First-principles data

In₆S₅Te, sheet | LDA (remark: doubtful) | electron affinity: 4.8 eV
stishovite (SiO2) (P42/mnm), N substituting for O, 1 in 16 | PBEsol | lattice constant a: 4.204 Å | lattice constant c: 2.693 Å | mean distance from the doped site to its 3 nearest neighbours: 1.804 Å | change in volume per atom: 0.864 %
(100)-oriented Hg₃SeTe₂ surface (I4̄m2, #119), 6.8 Å film | PBEsol | electron affinity: 4.4 eV
Fe₇Nb₆ (R3̄m, #166) | PBE | density of states within about 0.4 eV of the Fermi level: 1.121 states/eV per atom | spin polarisation near the Fermi level: -5.81 % | largest spin moment on one atom: 1.413 μB
anatase (titania), (110) surface, 5.3 Å film | LDA | calculated band gap: 2.8 eV; vs expt.: bulk TiO2 (anatase, I41/amd): band gap = 3.2 eV (bulk)
chalcopyrite copper gallium selenide | HSE06 | calculated smallest direct gap: 1.148 eV; vs expt.: band gap = 1.68 eV (chalcopyrite, 300 K)
AlN₃ScY (P3m1, #156), neutral antisite Al on the Y sublattice, 24-atom cell, from the pure elements | LDA (remark: doubtful: it includes the strain energy of another functional's geometry) | formation energy: 1.8 eV
(010)-oriented Al₆Co surface (Immm, #71), 7.5 Å film | PET-OMat-S (machine-learned potential) | surface energy: 1.0 J/m²
AlN (R-3m), neutral Al vacancy, under +0.8% of biaxial strain in the (111) plane, 32-atom cell | r²SCAN (remark: doubtful: the moment doesn't fit the electron count, so bands are partly filled on this k-mesh) | net spin moment of the cell: 2.344 μB | largest spin moment on one atom: 0.166 μB
3R-tungsten disulphide, sheet, 2 layers | r2SCAN+D3(BJ) | cleavage energy: 0.5 J/m²
GeSb2Se2Te2 (R-3m) | PBEsol (remark: doubtful) | density of states within about 0.2 eV of the Fermi level: 0.113 states/eV per atom
hafnium germanate (HfGeO₄) (I4₁/a, #88), (001) surface, 10.6 Å film | PBE | electron affinity: 4.1 eV
Cd₃SSeTe (Imm2, #44) | PET-OMAD-S (machine-learned potential) (remark: without LO-TO splitting) | highest zone-center phonon: 246 cm⁻¹
WMo, (010) film, about 9 Å thick ({110} on the underlying cubic axes), with Ta for the outermost Mo | PBE | work function: 4.8 eV
ordered CdSe₀.₅Te₀.₅ (P3m1, #156), Cl-on-Se substitution, 1 in 9 | PET-OMAD-S+D3(BJ) (machine-learned potential) | substitution energy: -0.1 eV
MoNbSi₆W (Fmm2, #42), neutral Si vacancy defect (next to 3 Mo, 1 Nb, 5 Si and 1 W), 27-atom cell | PBEsol | density of states within about 0.4 eV of the Fermi level: 0.383 states/eV per atom
(100)-oriented MnP-type chromium monophosphide surface (Pnma, #62), 5.3 Å film | PBE (remark: doubtful) | density of states within about 0.2 eV of the Fermi level: 1.107 states/eV per atom
BaCl₂F₂Sr (Imma, #74) | PBE+SOC (remark: doubtful: it includes the strain energy of another functional's geometry) | formation energy: -3.6 eV per atom
(112̄0)-oriented Al₃AsGa₂Sb₄ surface (R3m, #160), 4.3 Å film | MACE-MPA-0 (machine-learned potential) | surface energy: 0.4 J/m²
CrGeTe₃ (R3̄, #148), sheet, 1 layer | PBE+D3(BJ) (remark: doubtful: the gap is so narrow that the bands may be inverted) | electron effective mass: 0.68 electron masses
MoGe2 (Pnma), (010) surface, 5.2 Å film | PBE | surface energy: 1.7 J/m²
Nb5Se4 (I4/m) | PBEsol | density of states within about 0.4 eV of the Fermi level: 0.536 states/eV per atom
(100)-oriented B₄Cr₃ surface (Immm, #71), 7.2 Å film | r²SCAN (remark: doubtful) | work function: 4.7 eV; vs expt.: B4Cr3 (Immm): work function = 3.12 eV (extrapolated to 0 K from linear high-temperature dependence)
V4GaS8 (F-43m), (001) surface, 9.6 Å film | PBEsol | density of states within about 0.2 eV of the Fermi level: 0.531 states/eV per atom | spin polarisation near the Fermi level: -0.35 % | largest spin moment on one atom: 0.969 μB